Q: What does LAK on r2SCAN geometries give for a Ga atom (bonded to 5 O at 1.86 to 2.08 Å) (the lower in coupling of 2 such) in amorphous ternary oxide containing indium and gallium in a mole ratio of 2 to 1 (defect-free, quenched sample 4) (remark: such values missed their lab check; a learned potential made the glass)?
A: The C_Q(⁷¹Ga) is -25.4 MHz.

Q: What does HSE06 on r2SCAN geometries give for a Ga atom (bonded to 4 O; 2.96 Å from the defect) at interstitial H (charge -1; as a hydroxyl; nearest metals Ga at 2.3 Å, Ga at 2.4 Å, Ga at 2.6 Å, Ga at 3.0 Å and In at 3.3 Å) in amorphous ternary oxide containing indium and gallium in a mole ratio of 1 to 2 (remark: such values missed their lab check; a learned potential made the glass; metals trap two of the electrons, and in HSE06 such forms are almost never as stable as charge +1)?
A: The C_Q(⁷¹Ga) is -12.5 MHz.

Q: What does r2SCAN give for a Ga atom (bonded to 4 O; 2.85 Å from the defect) at an O vacancy (charge +2; the missing O was bonded to 2 Ga and 1 Zn; nearest metals Zn at 2.1 Å, Ga at 2.4 Å, Ga at 2.6 Å, Ga at 2.9 Å and Ga at 3.2 Å) in amorphous ternary oxide containing gallium and zinc in a mole ratio of 5 to 1 (remark: such values missed their lab check; a learned potential made the glass)?
A: The C_Q(⁷¹Ga) is 24.0 MHz and the η (EFG) is 0.53.

Q: What does r2SCAN give for a Ga atom (bonded to 5 O; to 4 O without the defect; 3.64 Å from the defect) at an O vacancy holding one H (charge -1; as H on metal; the missing O was bonded to 3 Ga; nearest metals Ga at 1.4 Å, Ga at 1.5 Å, Ga at 2.6 Å, Ga at 2.8 Å and Ga at 3.4 Å) in amorphous Ga2O3 (remark: such values missed their lab check; a learned potential made the glass; the structure isn't a minimum in HSE06; metals trap two of the electrons)?
A: The C_Q(⁷¹Ga) is 16.3 MHz and the η (EFG) is 0.32.

Task: estimate the r2SCAN with semicore states result for a Ga atom (bonded to 4 O at 1.80 to 1.99 Å) in amorphous Ga-Zn oxide (Ga:Zn = 2:1) (defect-free, quenched sample 8) (remark: such values missed their lab check; a learned potential made the glass).
Answer: C_Q(⁷¹Ga) 25.6 MHz

Task: estimate the r2SCAN result for a Ga atom (bonded to 4 O; 3.53 Å from the defect) at interstitial H (charge +1; as a hydroxyl; nearest metals Ga at 2.3 Å, Ga at 2.5 Å, Ga at 2.6 Å, Ga at 2.7 Å and Ga at 2.9 Å) in amorphous ternary oxide containing indium and gallium in a mole ratio of 1 to 5 (remark: such values missed their lab check; a learned potential made the glass; the sign means little, as η is near 1).
Answer: C_Q(⁷¹Ga) 11.9 MHz and η (EFG) 0.91

Task: estimate the HSE06 on r2SCAN geometries result for a Ga atom (bonded to 4 O; 3.50 Å from the defect) at interstitial H (charge -1; as H on metal; nearest metals Zn at 1.6 Å, Zn at 1.8 Å, Zn at 3.1 Å, Zn at 3.2 Å and Ga at 3.3 Å) in amorphous Ga-Zn oxide (Ga:Zn = 1:5) (remark: such values missed their lab check; a learned potential made the glass; usually not the lowest form at this charge).
Answer: C_Q(⁷¹Ga) -10.5 MHz

Task: estimate the LAK on r2SCAN geometries result for a Ga atom (bonded to 4 O; to 5 O without the defect; 3.00 Å from the defect) at interstitial H (charge -1; as H on metal; nearest metals Ga at 1.7 Å, In at 1.9 Å, Ga at 2.8 Å, Ga at 3.0 Å and Ga at 3.0 Å) in amorphous In-Ga-Zn oxide (In:Ga:Zn = 2:3:1) (remark: such values missed their lab check; a learned potential made the glass; usually not the lowest form at this charge).
Answer: C_Q(⁷¹Ga) 31.4 MHz

Task: estimate the HSE06 on r2SCAN geometries result for a Ga atom (bonded to 4 O; 3.69 Å from the defect) at an O vacancy with one H 2.3 Å away (charge -1; as H on metal; the missing O was bonded to 1 In, 1 Ga and 1 Zn; the metals nearest to the vacant site are Ga at 1.6 Å, In at 1.8 Å, Zn at 2.6 Å, Zn at 2.9 Å and Ga at 3.4 Å) in amorphous 2:1:1 indium-gallium-zinc oxide (remark: such values missed their lab check; a learned potential made the glass; metals trap two of the electrons, and in HSE06 such forms are almost never as stable as charge +1).
Answer: C_Q(⁷¹Ga) 23.7 MHz

Task: estimate the LAK on r2SCAN geometries result for a Ga atom (bonded to 4 O; to 5 O without the defect; 3.56 Å from the defect) at an O vacancy holding one H (charge -1; as H on metal; the missing O was bonded to 2 Ga and 1 Zn; nearest metals Ga at 1.3 Å, Ga at 1.7 Å, Zn at 2.1 Å, Ga at 3.0 Å and Ga at 3.5 Å) in amorphous 1:4:1 indium-gallium-zinc oxide (remark: such values missed their lab check; a learned potential made the glass; metals trap two of the electrons, and in HSE06 such forms are almost never as stable as charge +1).
Answer: C_Q(⁷¹Ga) 11.7 MHz

Q: What does LAK on r2SCAN geometries give for a Ga atom (bonded to 4 O at 1.83 to 1.89 Å) (the higher in coupling of 2 such) in amorphous ternary oxide containing indium and gallium in a mole ratio of 1 to 1 (defect-free, quenched sample 8) (remark: such values missed their lab check; a learned potential made the glass)?
A: The C_Q(⁷¹Ga) is -14.2 MHz.

Task: estimate the HSE06 on r2SCAN geometries result for a Ga atom (bonded to 4 O; 2.41 Å from the defect) at interstitial H (charge +1; as a hydroxyl; nearest metals Zn at 2.4 Å, Ga at 2.4 Å, Zn at 2.6 Å, In at 2.7 Å and Ga at 3.3 Å) in amorphous 1:1:4 indium-gallium-zinc oxide (remark: such values missed their lab check; a learned potential made the glass; includes a lasting rearrangement of the glass).
Answer: C_Q(⁷¹Ga) 29.3 MHz

Task: estimate the LAK on r2SCAN geometries result for a Ga atom (bonded to 4 O at 1.78 to 1.88 Å) in amorphous In-Ga-Zn oxide (In:Ga:Zn = 1:3:2) (defect-free, quenched sample 8) (remark: such values missed their lab check; a learned potential made the glass).
Answer: C_Q(⁷¹Ga) -18.9 MHz

Task: estimate the LAK on r2SCAN geometries result for a Ga atom (bonded to 4 O; 3.90 Å from the defect) at interstitial H (charge -1; as a hydroxyl; nearest metals In at 2.5 Å, Zn at 2.7 Å, Zn at 2.7 Å, In at 3.6 Å and Ga at 3.6 Å) in amorphous InGaZnO4 of low density (4.75 g/cm³) (remark: such values missed their lab check; a learned potential made the glass; metals trap two of the electrons, and in HSE06 such forms are almost never as stable as charge +1; the sign means little, as η is near 1).
Answer: C_Q(⁷¹Ga) -20.6 MHz

Task: estimate the LAK on r2SCAN geometries result for a Ga atom (bonded to 4 O; 3.20 Å from the defect) at interstitial H (charge +1; as a hydroxyl; nearest metals Ga at 2.4 Å, Zn at 2.6 Å, Zn at 2.9 Å, Ga at 3.2 Å and Zn at 3.2 Å) in amorphous Ga-Zn oxide (Ga:Zn = 1:1) (remark: such values missed their lab check; a learned potential made the glass; includes a lasting rearrangement of the glass).
Answer: C_Q(⁷¹Ga) 17.3 MHz

Q: What does LAK on r2SCAN geometries give for a Ga atom (bonded to 4 O at 1.82 to 1.89 Å) (the lower in coupling of 2 such) in amorphous Ga-Zn oxide (Ga:Zn = 1:2) (defect-free, quenched sample 7) (remark: such values missed their lab check; a learned potential made the glass)?
A: The C_Q(⁷¹Ga) is 13.9 MHz.

Q: What does HSE06 on r2SCAN geometries give for a Ga atom (bonded to 5 O; 3.76 Å from the defect) at interstitial H (charge -1; as a hydroxyl; nearest metals Zn at 2.4 Å, Zn at 2.6 Å, Ga at 2.7 Å, In at 2.7 Å and In at 3.0 Å) in amorphous In-Ga-Zn oxide (In:Ga:Zn = 3:2:1) (remark: such values missed their lab check; a learned potential made the glass; metals trap two of the electrons, and in HSE06 such forms are almost never as stable as charge +1; includes a lasting rearrangement of the glass)?
A: The C_Q(⁷¹Ga) is 10.1 MHz.

Task: estimate the r2SCAN with semicore states result for a Ga atom (bonded to 4 O at 1.85 to 1.89 Å) in amorphous In-Ga-Zn oxide (In:Ga:Zn = 2:1:3) (defect-free, quenched sample 3) (remark: such values missed their lab check; a learned potential made the glass).
Answer: C_Q(⁷¹Ga) -17.9 MHz